Task: estimate the r²SCAN result for delta-SnAu (remark: not checked against measurements).
Answer: ρ₀λ product along a (constant mean free path approximation) 10.6 ×10⁻¹⁶ Ω m², c-axis ρ₀λ figure of merit in the constant-mean-free-path approximation 12.2 ×10⁻¹⁶ Ω m² and (ρ₀λ)_avg, average over transport directions, constant mean free path 11.1 ×10⁻¹⁶ Ω m²

Q: What does r²SCAN on HSE06 geometries give for a pair made of aluminum on the gallium site and a missing gallium atom in wurtzite gallium nitride (charge -2, spin 1/2, about C1 symmetry, nucleus: Al with 4 N at 1.80 to 1.92 Å, part of the defect, 3.88 Å from the atom with the most spin) (remark: the isotropic part lacks core polarization)?
A: The a_iso(²⁷Al) is -1.66 MHz and the axial hyperfine coupling constant b of ²⁷Al with A∥ = a + 2b is 0.28 MHz.

Q: What does rev-vdW-DF2 give for C6H6_ads on cobalt (0001) (remark: this method missed its lab check on binding energies)?
A: The harmonic Gibbs free energy of adsorption at 10 Pa and 200 °C is -0.49 eV, the harmonic Gibbs free energy of adsorption at 10 Pa and 300 °C is -0.24 eV and the harmonic Gibbs free energy of adsorption at 10 Pa and 400 °C is 0.00 eV.

Q: What does transition-state theory on RPBE//r²SCAN+rVV10 give for the etch step CH2F2(g) → CH2 (on 1 N) + 2 F (each on 1 Al) (CH2F2 breaking its C-F bond) on clean AlN(10-10) (A_cell = 0.93 nm²) (remark: not checked against measurements)?
A: The decadic logarithm of the barrier-crossing frequency per vacant site in s⁻¹ from the gas at 1 Torr and 250 °C is -3.3, the decadic logarithm of the barrier-crossing frequency per vacant site in s⁻¹ from the gas at 1 Torr and 600 °C is -1.1 and the log₁₀[k(25 °C)/s⁻¹] for reaction from the adsorbed complex is 2.6.